DFT results

We ran HSE06 on r²SCAN geometries on an O atom (bonded to 3 In and 1 Ga; to 2 In and 1 Ga without the defect; 2.63 Å from the defect) at interstitial H (charge -1; as H on metal; nearest metals In at 1.8 Å, In at 1.8 Å, Ga at 2.7 Å, Ga at 3.1 Å and In at 3.2 Å) in InGaZnO4 (amorphous) (remark: such values missed their lab check; a learned potential made the glass; usually not the lowest form at this charge) and found that its ¹⁷O quadrupolar coupling constant C_Q is -1.77 MHz.